DFT results

## amorphous HfO$_2$ with 6.7 OH per nm² on which Ru(chd)(CO)$_3$ has adsorbed as Ru(chd)(CO)$_2$* with release of CO, H2 adsorbed, 1.19 nm² supercell
transition-state theory on r2SCAN+rVV10 results
remark: not checked against measurements; one patch of a glass that a learned potential made
activation energy of non-dissociative desorption at 250 °C (Arrhenius): 0.01 eV
log10 of the prefactor of molecular desorption in s⁻¹ at 250 °C: 13.1
lg(k$_{des}$/s⁻¹), molecular desorption, T = 250 °C: 13.0
lg(k$_{des}$/s⁻¹), molecular desorption, T = 350 °C: 13.0
lg(k$_{des}$/s⁻¹), molecular desorption, T = 450 °C: 13.0

## bare W(110), reaction [C6H5N]H* + AlEt3 → [C6H5N]AlEt2* + C2H6 (AlEt3 = triethylaluminium) at a full inhibitor layer of aniline (bound by aniline → C6H6N* + ½ H2; 2.7 per nm²), 1.48 nm² cell
r2SCAN+rVV10 results
reacting H-C distance at the transition state: 1.52 Å
reacting Al-N distance at the transition state: 1.95 Å
reacting N-H distance at the transition state: 1.34 Å
reacting Al-C distance at the transition state: 2.17 Å

## bare TiN(100) surface, reaction Ru(EtCp)(NC4H4) → Ru(EtCp)* + NC4H4* (Ru(EtCp)(NC4H4) = (ethylcyclopentadienyl)(pyrrolyl)ruthenium) at a full inhibitor layer of butanethiol (bound by BuSH → C4H9S* + ½ H2; 5.6 per nm²), less one molecule per cell,, 1.78 nm² supercell
rev-vdW-DF2//r2SCAN+rVV10 results
remark: not checked against measurements; from a constrained structure, not a true saddle; the reference layer relaxed to a lower form
E$_{TS}$ relative to the separated reactants: 4.18 eV
ΔE‡ (from the adsorbed state): 4.66 eV
change in transition-state energy on inhibition, inhibited minus uninhibited, most favourable site on each surface: 4.46 eV

## F-terminated amorphous SiO$_2$ (4.1 F nm⁻²), reaction F* + Hf(MeCp)2Me(OMe) → Me* + Hf(MeCp)2F(OMe) (Hf(MeCp)2Me(OMe) = methoxo(methyl)bis(methylcyclopentadienyl)hafnium), 1.45 nm² supercell
ωB97M-V//r2SCAN+rVV10 results
remark: r2SCAN+rVV10 missed its lab check on barriers; a lower path may exist; one patch of a glass that a learned potential made; the slab has a lower form
E$_{TS}$ relative to the separated reactants: 0.23 eV

## Ru(0001)-(2×2)-O (0.25 ML, hcp sites), HfCl4 adsorbed on a full inhibitor layer of aniline (bound by aniline → C6H6N* + ½ H2; 4.0 per nm²), 1.76 nm² supercell, gas pressure 10 Pa
transition-state theory on r2SCAN+rVV10 results
remark: not checked against measurements; with estimated vibrations
log10 of the equilibrium site occupancy (fraction of sites) by the intact molecule at 250 °C, neglecting reactions: -9.3

## Cu (111), bare, reaction [C6H5S]* + HfCl4 → Cl* + [C6H5S]HfCl3 at a full inhibitor layer of benzenethiol (bound by PhSH → C6H5S* + ½ H2; 5.4 per nm²), 1.48 nm² supercell
rev-vdW-DF2//r2SCAN+rVV10 results
remark: not checked against measurements; from a constrained structure, not a true saddle; the top may be a constrained point on the way into the layer
E$_{TS}$ relative to the separated reactants: 0.93 eV